We ran r²SCAN on a Ga atom (bonded to 4 O; 3.52 Å from the defect) at an O vacancy holding two H (charge +2; as one H on metal and a hydroxyl; the missing O was bonded to 1 In and 2 Ga; nearest metals Ga at 1.7 Å, In at 2.2 Å, Ga at 2.5 Å, Zn at 3.0 Å and Ga at 3.5 Å) in InGaZnO₄ in a low-density amorphous state at 5.53 g/cm³ (remark: such values missed their lab check; a learned potential made the glass) and found that its C_Q (e²qQ/h) of ⁷¹Ga is 12.8 MHz and its asymmetry η_Q of the quadrupole coupling tensor is 0.58.